| Formula | Symmetry | Case | Theory | Calculated E_g^dir [eV] |
|---|---|---|---|---|
| CsRb3Au4 | R-3m | (11-20) surface, 11.5 Å film | PBEsol | 0.252 |